First-principles data

vacancy-ordered double perovskite Rb2SeBr6 [Fm-3m]
functional: DFT (LDA)
remark: doubtful: it includes the strain energy of another functional's geometry
formation enthalpy: -1.23 eV per atom

2H delafossite copper indium oxide
functional: r2SCAN+D4
formation enthalpy: -1.35 eV per atom

Ba₂PbSnO₆ [Fm-3m]
functional: DFT (LDA)
formation enthalpy: -2.30 eV per atom

InGaSbBi [R3m]
functional: PET-OMat-S (machine-learned potential)
formation enthalpy: -0.02 eV per atom